Simulation summary

formula, symmetry, case, theory, remark, result
gaseous CMe2, -, name: dimethylcarbon, ωB97M-V//ωB97X-D3(BJ), -, C(2p) character of the attached electron's orbital at the anion's equilibrium geometry 78 %; H(1s) character of the attached electron's orbital at the anion's equilibrium geometry 19 %; r_rms of the extra electron's orbital in the relaxed anion 1.7 angstrom
SrAu2Si2, I4/mmm, r2SCAN structure, r2SCAN meta-GGA, -, ⟨vF⟩ 9.35 ×10⁵ m/s
amorphous SiBCN network in which 8% of the atoms are hydrogen (simulation cell Si28B24N54C8H10), -, "reaction B-N + HF → B-F + H-N of one molecule with one B-N bond, at one 1.43 Å bond picked as typical, with the attacked B bonded to 3 N, and the leaving N to 3 B at angles of 111° and 123° to the bond", r²SCAN on r²SCAN+rVV10 geometries, the same calculation in r2SCAN+rVV10 missed its lab check on reaction energies; the glass is a bond-switching model; this glass's gap and easiest reactions may be those of defects; the attacked bond doesn't fully break, "reaction energy ΔE referenced to the isolated molecule and the bare glass, negative if favorable 0.01 eV"
amorphous Ga-Zn-O with Ga:Zn = 1:1, -, "Zn atom (neighbours O at 1.91, 1.99 and 2.06 Å; nearest metal Zn at 2.87 Å; 1.91 Å from the defect) at an O vacancy (charge +1; the missing O was bonded to 4 Zn; nearest metals Zn at 1.9 Å, Zn at 1.9 Å, Zn at 2.1 Å, Zn at 2.8 Å and Ga at 3.3 Å)", r2SCAN meta-GGA, not checked against measurements; a learned potential made the glass; the isotropic part lacks core polarization; this form is never the stable one in HSE06, isotropic ⁶⁷Zn hyperfine coupling constant 192 MHz; smallest-magnitude ⁶⁷Zn A-tensor principal component 184 MHz; intermediate-magnitude principal component of the zinc-67 hyperfine interaction 189 MHz; ⁶⁷Zn hyperfine tensor eigenvalue of greatest magnitude 205 MHz
fluorinated β-Ga2O3(010) with 11.6×10¹⁴ F/cm², -, "reaction GaH* + 2 F* → Ga vacancy + GaHF2(g) at a top Ga atom (originally bonded to 3 F and 2 O), 1.37 nm² cell", rev-vdW-DF2//r²SCAN+rVV10, "not checked against measurements; a state may be metastable; the surface is metastable, as it has a lower form", etch product desorption energy 3.64 eV
Sc-doped polar orthorhombic HfO2 (Pca2₁) with Sc on 6.25% of cation sites and charge-compensating vacancies on 1.56% of O sites, -, "(111) film at +2% biaxial strain, one quasi-random Hf30Sc2O63 cell", r²SCAN+rVV10, not checked against measurements, "⟨ε^S⟩, static relative permittivity 23.5; through-thickness static dielectric constant at fixed strain 21.7; tr(ε∞)/3 4.68; long-axis (a) static dielectric constant, strain-clamped 19.9; ε22^S (static) 24.9; static k value along the polar c axis at fixed strain 25.8"
an extra Mo atom in amorphous Ta4N5, -, "relaxed from the largest voids, mean over sites", r2SCAN meta-GGA, a learned potential made the glass, "q_Bader(Mo) at the lowest-barrier saddle point 0.94 e; atomic volume of Mo from Bader analysis, saddle point of the easiest hop 14.9 Å^3; m_Mo at the transition state (TS) of the lowest-barrier hop 0.1 μB; distance from Mo to its nearest atom at the easiest hop's saddle 2.05 angstrom"
Hf0.5Zr0.5O2 in space group Pca2₁ (No. 29), -, "(011) film at -2% biaxial strain, one quasi-random Hf16Zr16O64 cell, single domain, axis 1 the long one and 3 along the polarization as counted from fluorite", r²SCAN+rVV10, not checked against measurements, "effective thin-film piezoelectric coefficient d33,f (substrate-clamped, along the surface normal) -1.10 pm/V"
4H-silicon carbide, -, "C self-interstitial, 4H polytype, charge -1, Cs symmetry, local vibrational mode: the highest of 4, mainly a stretch of C-C", HSE06 at r²SCAN's lattice, -, ω_harm 1336 1/cm
Ce-doped monoclinic Hf0.5Zr0.5O2 (P21/c) with 6.25% of cation sites substituted, -, "clamped to the polar phase's (001) plane at 0% biaxial strain, in its own lowest orientation, one quasi-random Hf15Zr15Ce2O64 cell", r²SCAN+rVV10, not checked against measurements, "⟨ε^S⟩, static relative permittivity 19.4; ε⊥ at constant strain (long axis ∥ film normal, twofold axis in the film plane) 16.4; tr(ε∞)/3 4.89; lowest principal low-frequency permittivity at constant strain, electronic plus ionic 16.1; intermediate principal static dielectric constant (strain-clamped) 20.6; highest principal component of the static clamped-strain permittivity 21.6"
silicon-I, -, "defect pair of a substitutional S impurity and a substitutional Sb impurity, charge +1, atom: S with 3 Si at 2.29 Å, part of the defect", HSE06 ΔSCF on r²SCAN geometries, "such values missed their lab check, which had only other elements; one k-point can split like atoms by about 0.3 eV; less sure, as charge may have moved towards the hole", S 2p XPS chemical shift vs. S on the Si site (q = 0) 0.19 eV
"O3 adsorbed on fluorinated bixbyite In2O3(111), with 3.4 bridging F per nm²", -, "coverage 0.56 per nm², intact", RPBE-D3//r²SCAN+rVV10, not checked against measurements, adsorption energy E_ads (negative = exothermic) -0.43 eV
amorphous SiO2 with 4.1 OH per 100 Å² of surface, -, "inhibitor layer of pinacolborane (bound by HBpin + H* → BC6H12O2* + H2), 1.45 nm² cell, 0.7 molecules per nm²", r²SCAN+rVV10, one patch of a glass that a learned potential made; sensitive to the site; the slab has a lower form; this layer may not form, "⟨d(B–O)⟩ for bonds to the surface 1.36 angstrom; mean qB of the largest adsorbed fragment of each molecule 0.87 e; Δμz of the cell relative to the uninhibited surface, with z along the outward normal and positive meaning positive end outward 0.11 e Å"
amorphous In-Ga-Zn oxide (In:Ga:Zn = 5:1:3), -, "Zn atom (bonded to 3 O and 1 H; to 4 O without the defect; 1.65 Å from the defect) at an O vacancy holding one H (charge -1; as H on metal; the missing O was bonded to 1 Ga and 2 Zn; nearest metals Zn at 2.0 Å, Zn at 2.0 Å, Ga at 2.1 Å, In at 2.6 Å and Ga at 3.3 Å)", LAK on r²SCAN geometries, "such values missed their lab check; a learned potential made the glass; metals trap two of the electrons, and in HSE06 such forms are almost never as stable as charge +1", ⁶⁷Zn C_Q 19.7 MHz
iridium (Ir), "Fm-3m, cubic", cleavage on the (310) plane, r2SCAN meta-GGA, this method missed its lab check; leaves out plastic flow and lattice trapping, Griffith K_Ic for the least tough crack-front direction 1.99 MPa m^0.5; Griffith K_Ic for the toughest crack-front direction 2.03 MPa m^0.5
fcc Ir(111)/MnP-type NiSi(010) interface, -, "listed from the bottom up, matched at 13:3 surface cells, strained by up to 2.6%, each crystal's close-packed rows turned from the last one's by 3°", RPBE, the same calculation in r2SCAN missed its lab check; an idealized interface, adhesion work of NiSi atop Ir 3.49 J m⁻²